[B3LYP-D4/C-PCM] the second transition state in the aqueous cleavage of the Hf-O bond of Hf(OH)3-OHf(OH)3 (a cluster model of HfO2) by F⁻, 4 further explicit waters, etchant at 1 mol/L, a path on which the metal first binds the new group; at this point: Hf-O breaks: Hf-O distance (bond to the leaving group) = 2.944 Å, magnitude of the imaginary frequency = 59 cm-1